First-principles data

ligand-exchange pathway from PtH₂F₄ + SiH₄ to PtH₃F₃ + SiH₃F in the gas phase by ωB97X-D3(BJ) (remark: a species has a lower, rearranged form) => Pt-H distance (new bond in the first product) 1.55 Å, Pt-H Mayer bond order (new bond in the first product) 0.85, Hirshfeld charge on the Pt in the first product 0.66 e
gas-phase reaction PtH(CH₃)(COD) + SiH₄ → PtH₂(COD) + SiH₃CH₃, cod: 1,5-cyclooctadiene by ωB97X-D3(BJ) => Pt-H distance (new bond in the first product) 1.59 Å, Pt-H Mayer bond order (new bond in the first product) 0.91, Hirshfeld charge on the Pt in the first product 0.17 e, Si-C distance (new bond in the second product) 1.87 Å, Si-C Mayer bond order (new bond in the second product) 1.10, Hirshfeld charge on the Si in the second product 0.31 e